{"formula": "TlGaSeTe", "sg": "P-6m2", "case": "under uniaxial strain of -0.75% in the [1-100] direction", "xc": "LDA", "calculated band gap Eg [eV]": 0.00}
{"formula": "MgTiO3", "sg": "R3m", "xc": "GW (G0W0 from LDA)", "calculated band gap Eg [eV]": 3.68, "measured": "MgTiO3 (geikielite, R-3): band gap = 3.7 eV"}
{"formula": "SnSiO4", "sg": "Cmmm", "xc": "PBE0", "calculated band gap Eg [eV]": 4.34}
{"formula": "InGaAl4N6", "sg": "P3m1", "xc": "LDA", "calculated band gap Eg [eV]": 1.45}
{"formula": "PtPd2Cd", "sg": "C2/m", "xc": "PBEsol", "calculated band gap Eg [eV]": 0.00}
{"formula": "monoclinic Bi2O3", "xc": "PBEsol", "calculated band gap Eg [eV]": 2.10, "measured": "band gap = 2.8 eV (approximate)"}
{"formula": "ZrTiSi2O8", "sg": "P1", "xc": "PBEsol", "calculated band gap Eg [eV]": 4.09}
{"formula": "rock-salt TaC", "sg": "Fm-3m", "case": "under uniaxial strain of +3% in the [001] direction, other dimensions fixed", "xc": "revPBE", "calculated band gap Eg [eV]": 0.00}